First-principles data

Crystal  Space group  Functional  Largest squared coupling factor of the longitudinal thickness mode [%]  Maximum longitudinal piezoelectric strain coefficient [pC/N]  Maximum longitudinal piezoelectric stress coefficient [C m⁻²]  Highest e31,f of a substrate-clamped film [C m⁻²]  Maximum longitudinal piezoelectric voltage coefficient [mV m/N]  Maximum piezoelectric energy-harvesting FOM (e31,f)²/(ε_0ε_r) [GPa]
BaYIO6  P312  DFT-r2SCAN  0.9  5.7  0.37  0.59  61.2  3.8
PbHfO3  R3c  DFT-r2SCAN  34.4  46.3  6.53  2.74  56.5  14.2